{"formula": "Te2Se", "case": "sheet, bilayer, 180° twist, Te on top of Se", "xc": "HSE06+D3", "remark": "doubtful", "CBM depth below vacuum [eV]": 5.30}
{"formula": "SnAt2", "case": "sheet, 2L, θ = 180°, At atop At", "xc": "r2SCAN meta-GGA", "CBM depth below vacuum [eV]": 3.75}
{"formula": "WSTe", "case": "sheet", "xc": "r2SCAN meta-GGA", "remark": "doubtful", "CBM depth below vacuum [eV]": 3.08}
{"formula": "magnesium gallium sulfide Mg2Ga2S5", "case": "sheet, 2L, parallel, top-layer S over bottom-layer Ga", "xc": "r²SCAN+D3(BJ)", "CBM depth below vacuum [eV]": 3.83}
{"formula": "GaAlSeS", "case": "sheet", "xc": "rVV10", "remark": "doubtful", "CBM depth below vacuum [eV]": 3.56}
{"formula": "BSe", "case": "sheet, two layers, parallel, Se over B", "xc": "DFT-LDA", "CBM depth below vacuum [eV]": 3.36}
{"formula": "ordered InSe0.5S0.5", "case": "sheet, 2L, parallel, top-layer S over bottom-layer In", "xc": "DFT-LDA", "remark": "doubtful", "CBM depth below vacuum [eV]": 4.65}
{"formula": "ZrSeHI", "case": "sheet, bilayer, 180° twist, Se on top of I", "xc": "HSE06+D3", "remark": "doubtful", "CBM depth below vacuum [eV]": 2.33}
{"formula": "tin mercury selenide SnHgSe2", "case": "sheet, parallel-stacked bilayer with Se in the hollow position", "xc": "rVV10", "remark": "doubtful", "CBM depth below vacuum [eV]": 4.53}
{"formula": "SrH2S2", "case": "sheet, 2L, θ = 180°, H atop H", "xc": "r²SCAN+D3(BJ)", "CBM depth below vacuum [eV]": 1.26}
{"formula": "LuOBr", "case": "sheet, 2L, parallel, top-layer Br over bottom-layer Lu", "xc": "DFT-LDA", "CBM depth below vacuum [eV]": 3.66}
{"formula": "PbAt2", "case": "sheet, bilayer, 180° twist, At on top of Pb", "xc": "PBEsol+SOC", "CBM depth below vacuum [eV]": 4.35}